Calculated properties

Formula  Space group  System  Functional  Remark  Result
Ti2Sn3  Cmce  axes a < c < b  r2SCAN  -  lattice constant a 5.966 Å; lattice constant b 19.994 Å; lattice constant c 7.024 Å
layered hexagonal GaN co-doped with 8.33 cat% Mg and 8.33 cat% Zr, held flat  -  σ = 0, single SQS configuration, Ga40Mg4Zr4N48  PBEsol  not checked against measurements  lattice constant a 3.369 Å; lattice constant c 4.668 Å
layered hexagonal (held flat) AlN with Ca on 16.7% of the cation sites and Hf on 16.7% of the cation sites  -  stress-free, one quasi-random Al32Ca8Hf8N48 cell  r2SCAN  not checked against measurements  lattice constant a 3.482 Å; lattice constant c 4.402 Å
rutile-phase TiO2  -  -2% biaxially strained (111) layer, C2/m symmetry, axes in the ideal rutile setting, a ≤ b  LDA  not checked against measurements  lattice constant a 4.486 Å; lattice constant b 4.486 Å; lattice constant c 2.928 Å; volume per formula unit 29.44 Å³; largest deviation of a cell angle from 90° 1.3 degrees